DFT results

[r²SCAN+rVV10] Pb2Tl2KBr7 (space group Imm2): electrons per atom (filled shells, K 3p) = 6.0, band centre from the valence band top (filled shells, K 3p) = -12.81 eV, electrons per atom (filled shells, Tl 6s) = 2.0, band centre from the valence band top (filled shells, Tl 6s) = -3.91 eV, electrons per atom (filled shells, Tl 6p) = 0.8, electrons per atom (filled shells, Pb 6s) = 2.0
[r²SCAN] Cu3FeCr8Se16 (space group P-4m2): electrons per atom (filled shells, Se 4p) = 4.6, band centre from the Fermi level (filled shells, Se 4p) = -3.11 eV
[r²SCAN] PbPu3H (space group Pm-3m): electrons per atom (filled shells, Pb 6p) = 2.5, band centre from the Fermi level (filled shells, Pb 6p) = -2.11 eV, electrons per atom (filled shells, H 1s) = 0.9, band centre from the Fermi level (filled shells, H 1s) = -5.56 eV
[r²SCAN] In5Cu2Ca (space group Immm): electrons per atom (filled shells, Cu 3d) = 9.7, band centre from the Fermi level (filled shells, Cu 3d) = -3.52 eV, electrons per atom (filled shells, In 5s) = 1.2, band centre from the Fermi level (filled shells, In 5s) = -5.73 eV, electrons per atom (filled shells, In 5p) = 2.3, band centre from the Fermi level (filled shells, In 5p) = -3.47 eV
[r²SCAN] SnGaZn (space group F-43m): electrons per atom (filled shells, Zn 3d) = 9.9, band centre from the Fermi level (filled shells, Zn 3d) = -7.97 eV, electrons per atom (filled shells, Ga 4s) = 1.5, band centre from the Fermi level (filled shells, Ga 4s) = -5.65 eV, electrons per atom (filled shells, Ga 4p) = 2.1, band centre from the Fermi level (filled shells, Ga 4p) = -3.85 eV
[r²SCAN] In5FeLa (space group P4/mmm): electrons per atom (filled shells, In 5s) = 1.1, band centre from the Fermi level (filled shells, In 5s) = -5.44 eV, electrons per atom (filled shells, In 5p) = 1.9, band centre from the Fermi level (filled shells, In 5p) = -2.86 eV
[r²SCAN] TiIrAuZn (space group P4mm): electrons per atom (filled shells, Ti 3d) = 2.9, band centre from the Fermi level (filled shells, Ti 3d) = -2.58 eV, electrons per atom (filled shells, Ir 5d) = 8.1, band centre from the Fermi level (filled shells, Ir 5d) = -3.35 eV, electrons per atom (filled shells, Au 5d) = 9.7, band centre from the Fermi level (filled shells, Au 5d) = -5.17 eV
[r²SCAN+U] Mg30ZnFeO32 (space group P4/mmm): electrons per atom (filled shells, Zn 3d) = 9.9, band centre from the valence band top (filled shells, Zn 3d) = -6.00 eV, electrons per atom (filled shells, Fe 3d) = 6.2, band centre from the valence band top (filled shells, Fe 3d) = -3.40 eV, electrons per atom (filled shells, O 2p) = 5.5, band centre from the valence band top (filled shells, O 2p) = -3.86 eV